{"formula": "Cd2SnSe3S", "sg": "Cm", "case": "Cm order with 50% unlike pairs", "xc": "PET-OMAD-S (machine-learned potential)", "K_0 [GPa]": 31}
{"formula": "monoclinic C₂H₁₂F₆N₆Ti", "sg": "C2/m, monoclinic", "case": "ε_biax = +2.4% in the (001) plane", "xc": "r²SCAN0", "theoretical minimum vertical band gap [eV]": 5.742}